Computed values

G0W0@ωB97X-D3(BJ)//ωB97X-D3(BJ) run on gaseous Si(OtBu)2, name: bis(tert-butoxo)silicon finished: binding energy of occupied level 13 (counted from the highest, with levels of like energy grouped) = 15.8 eV, binding energy of occupied level 14 (counted from the highest, with levels of like energy grouped) = 16.2 eV, binding energy of occupied level 15 (counted from the highest, with levels of like energy grouped) = 16.7 eV, binding energy of occupied level 16 (counted from the highest, with levels of like energy grouped) = 18.7 eV, binding energy of occupied level 17 (counted from the highest, with levels of like energy grouped) = 19.5 eV
PBEsol + Landauer transport run on Mg-doped Σ3 (111)[11̄0] coherent twin grain boundary of fcc Cu, replacing Cu, 3.01 solute atoms per nm² (remark: the same calculation in r2SCAN missed its lab check on pure metals' clean boundaries; the solute hardly binds there; the solute's site lies off the boundary plane; may not be converged) finished: specific resistance added to the clean boundary's = 0.0159 fΩ m², specific resistance = 0.0426 fΩ m², mean electron reflection probability = 4.53 %, Landauer conductance per area = 1.064 ×10¹⁵ S/m²
r2SCAN-D4//ωB97X-D3(BJ) run on product complex of the gas-phase ligand exchange ScCp2Cl + GeH4 → ScHCp2 + GeH3Cl, spin-zero state (remark: not checked against measurements) finished: enthalpy at 298 K relative to the separated reactants = 85.3 kJ/mol
rev-vdW-DF2 run on SiH₄* dissociation to SiH₃* and H* on the Ni/Si-terminated NiSi(111) surface at a preadsorbed Cl coverage of 6.9 nm⁻², surface cell area 1.16 nm² (remark: this method missed its lab check on clean surfaces' barriers; it binds differently on the clean surface; the clean surface's value is doubtful) finished: energy of the transition state less that on the clean surface, both relative to the gas = 0.17 eV
B3LYP-D4/C-PCM run on Si-C bond cleavage of the SiF₃-CH₂F cluster by molecular HF in aqueous solution (pristine or plasma-exposed low-k film model), associative pathway, 3 additional explicit waters, etchant concentration 1 mol/L (remark: this method missed its lab check) finished: Gibbs energy rise at 25 °C (between the two points that set ωB97M-V's barrier) = 145.5 kJ/mol
HSE06 run on 4H-SiC [P63mc], B on C's site next to Be on Si's site, 4H polytype, charge -2, spin 1/2, on the hexagonal site of Si and the quasi-cubic site of C, about Cs symmetry, nucleus: B with 3 Si at 1.91 Å and 1 Be at 2.12 Å, part of the defect and with the most spin (remark: in a test radical the isotropic part was over 25% off the all-electron value) finished: isotropic ¹¹B hyperfine coupling a = 72.8 MHz, axial ¹¹B hyperfine coupling b (A∥ = a + 2b) = 31.0 MHz
LAK on r2SCAN geometries run on amorphous In-Ga-Zn oxide (In:Ga:Zn = 2:3:1), H atom (neighbours Ga at 1.58 Å (which has 3 O); nearest O at 2.50 and 2.62 Å) at an O vacancy with one H 6.0 Å away (charge -1; as H on metal; the missing O was bonded to 1 In and 2 Ga; the metals nearest to the vacant site are In at 2.0 Å, Zn at 2.3 Å, Ga at 2.5 Å, Ga at 3.0 Å and In at 3.1 Å) (remark: such values missed their lab check, which had only other elements; a learned potential made the glass; it may ionize in a larger cell; metals trap two of the electrons, and in HSE06 such forms are almost never as stable as charge +1) finished: quadrupole coupling C_Q of ²H = 0.071 MHz, field-gradient asymmetry η = 0.19
r2SCAN run on am-Ga₂O₃, H atom (of a hydroxyl; nearest O at 1.003 and 1.61 Å; its O has Ga at 1.85 Å (which has 5 O), Ga at 2.01 Å (6 O)) at interstitial H (charge -1; as a hydroxyl; nearest metals Ga at 2.4 Å, Ga at 2.5 Å, Ga at 2.7 Å, Ga at 3.3 Å and Ga at 3.3 Å) (remark: such values missed their lab check, which had only other elements; a learned potential made the glass; metals trap two of the electrons; includes a lasting rearrangement of the glass) finished: quadrupole coupling C_Q of ²H = 0.180 MHz, field-gradient asymmetry η = 0.13